At the r2SCAN+rVV10 level, a free-standing (001) film of 6 cation layers cut from monoclinic (P21/c) Hf0.5Zr0.5O2 (Hf and Zr in alternate planes, 2×1 cell, bare, doped with 1 N for O and 1 F for O per 53 Å² cell, dopants in the outermost cation layer at the face with the lower vacuum level before doping) (remark: not checked against measurements) shows a mean number of cations bound to N of 4, a mean bond length of N of 2.140 Å, a mean Bader charge of N of -1.63 e, a mean number of cations bound to F of 1, a mean bond length of F of 2.000 Å and a mean Bader charge of F of -0.78 e.